Crystal	Space group	Case	Functional	Result
PbBF₄Cl	Pmn2₁	-	r2SCAN, static, by perturbation theory	largest static d for like polarisations 0.50 pm/V; powder-averaged static d 0.27 pm/V
Mn3Fe	Immm	-	r2SCAN	shear modulus 77 GPa; Young's modulus 180 GPa
Ca₂K₂Si₂O₇	P3̄1m	(0001) surface plane	r2SCAN	surface energy 1.04 J/m²
ScZrN2	P4/mmm	-	r2SCAN with the coupling to phonons	Sommerfeld coefficient γ in r2SCAN, with any correction for spin-orbit coupling 2.85 mJ/(mol K²)
LaRh3B2	P6/mmm	-	PBEsol	logarithmic mean energy of the phonons that couple 15.9 meV; London penetration depth without defects 50 nm; coherence length without defects 86 nm; spread of the superconducting gap over the Fermi surface 78 %; product of λ and the phonons' mean square energy 515 meV²
AuSbF₆	P1̄	-	PBE0	theoretical least direct gap 4.00 eV; density 4.32 g/cm³; energy above competing phases 20 meV/atom
PtFeCa₂O₆	P2₁/c	-	r2SCAN+U	theoretical band gap 0.00 eV
Zn₂CdTe₃	Cc	-	AMSET without the carriers' screening of phonons (r2SCAN's bands fitted to HSE06's, with spin-orbit coupling)	mobility of holes at 900 K by AMSET 20 cm²/(V s); peak power factor with holes at 900 K by AMSET 15.6 μW/(cm K²); Seebeck coefficient with 10¹⁹ holes per cm³ at 900 K by AMSET 419 μV/K; peak figure of merit with holes at 900 K for an assumed lattice 0.85; mobility of holes at 900 K by AMSET along the second-best axis 20 cm²/(V s); rate at which polar phonons scatter holes in the pure crystal at 900 K 143.8 per ps